Calculated properties

Within HSE06 on r²SCAN geometries, an O atom (bonded to 1 In and 2 Ga; 2.49 Å from the defect) at interstitial H (charge -1; as H on metal; nearest metals Zn at 1.6 Å, In at 2.1 Å, Zn at 2.1 Å, Ga at 3.0 Å and In at 3.2 Å) in low-density non-crystalline InGaZnO₄ (mass density 4.75 g/cm³) (remark: such values missed their lab check; a learned potential made the glass; usually not the lowest form at this charge) is found to have a ¹⁷O NMR quadrupolar coupling parameter C_Q of 5.16 MHz.